DFT results

DFT-PBEsol predicts that a rutile cell of 8 TiO2 formula units with 2 Ti replaced with La and 1 O atom removed ((001) film at a biaxial strain of -2%, lowest-energy atomic arrangement found, space group P1, ideal rutile basis with a ≤ b) (remark: not checked against measurements; the rutile cell is partly reconstructed; undoped rutile TiO2 comes out much too soft; includes local shifts around the defects) has a polar displacement parallel to a averaged over titanium sites of 0.032 angstrom, an average Ti polar off-centering along b of 0.014 angstrom, an average polar displacement of Ti along c of 0.054 angstrom and a polarization P from ionic displacements and formal charges of 8.9 μC cm⁻². DFT (LDA) predicts that a rutile cell of 12 TiO2 formula units with 1 Ti replaced with Mg and 1 O atom removed (minimum-energy configuration among those sampled, fully optimized, Pm symmetry, axes as in undistorted rutile, ordered a ≤ b) (remark: not checked against measurements; undoped rutile TiO2 comes out much too soft; includes local shifts around the defects) has a polar displacement parallel to a averaged over titanium sites of 0.004 angstrom, an average Ti polar off-centering along b of 0.004 angstrom and an average polar displacement of Ti along c of 0.065 angstrom. r2SCAN+rVV10 predicts that La/Al co-doped CaTiO3 perovskite (6 La replacing Ca and 6 Al replacing Ti per 8 f.u.) (one quasi-random cell, stress-free, space group Amm2, pseudocubic axes a ≤ b ≤ c) (remark: not checked against measurements; includes local shifts around the defects) has a polar displacement parallel to a averaged over titanium sites of 0.000 angstrom, an average Ti polar off-centering along b of 0.059 angstrom, an average polar displacement of Ti along c of 0.059 angstrom and a polarization P from ionic displacements and formal charges of 0.6 μC cm⁻². DFT (LDA) gives a rutile cell of 8 TiO2 formula units with 2 Ti replaced with Y and 1 O atom removed (0% biaxially strained (110) film, most stable arrangement identified, orthorhombic Imm2, axes as in ideal rutile, taking a ≤ b) (remark: not checked against measurements; for one orientation of the dopants; undoped rutile TiO2 comes out much too soft; includes local shifts around the defects) a polar displacement parallel to a averaged over titanium sites of 0.076 angstrom, an average Ti polar off-centering along b of 0.076 angstrom, an average polar displacement of Ti along c of 0.000 angstrom and a polarization P from ionic displacements and formal charges of 9.7 μC cm⁻². r2SCAN+rVV10 predicts that a rutile cell of 12 TiO2 formula units with 2 Ti replaced with In and 1 O atom removed (minimum-energy configuration among those sampled, fully optimized, Pm symmetry, axes as in undistorted rutile, ordered a ≤ b) (remark: not checked against measurements; the rutile cell can't hold a distortion that may lower it; undoped rutile TiO2 comes out much too soft; includes local shifts around the defects) has a polar displacement parallel to a averaged over titanium sites of 0.039 angstrom, an average Ti polar off-centering along b of 0.039 angstrom and an average polar displacement of Ti along c of 0.005 angstrom. DFT-PBEsol gives a rutile cell of 8 TiO2 formula units with 2 Ti replaced with Y and 1 O atom removed (most stable candidate in the search, (101) layer of P1 symmetry locked in plane to the SnO2 lattice, rutile prototype axes) (remark: not checked against measurements; undoped rutile TiO2 comes out much too soft; includes local shifts around the defects) a polar displacement parallel to a averaged over titanium sites of 0.083 angstrom, an average Ti polar off-centering along b of 0.083 angstrom, an average polar displacement of Ti along c of 0.003 angstrom and a polarization P from ionic displacements and formal charges of 9.8 μC cm⁻². r2SCAN+rVV10 predicts that rutile TiO2 with 2 Al for Ti and 1 O vacancy in 16 formula units (lowest arrangement found, (110) film at +1% biaxial strain, space group Cm, the ideal rutile cell's axes a ≤ b) (remark: not checked against measurements; the rutile cell can't hold a distortion that may lower it; for one orientation of the dopants; undoped rutile TiO2 comes out much too soft; includes local shifts around the defects) has a polar displacement parallel to a averaged over titanium sites of 0.036 angstrom, an average Ti polar off-centering along b of 0.036 angstrom and an average polar displacement of Ti along c of 0.038 angstrom. DFT (LDA) predicts that an anatase TiO2 supercell of 8 formula units with 2 La and 1 W substituting for Ti (relaxed to zero stress, lowest-energy configuration sampled, SG P1, axes as in ideal anatase, a ≤ b) (remark: not checked against measurements; the anatase cell is probably only metastable; the anatase cell is partly reconstructed; includes local shifts around the defects) has a polar displacement parallel to a averaged over titanium sites of 0.003 angstrom, an average Ti polar off-centering along b of 0.183 angstrom, an average polar displacement of Ti along c of 0.049 angstrom and a polarization P from ionic displacements and formal charges of 9.4 μC cm⁻².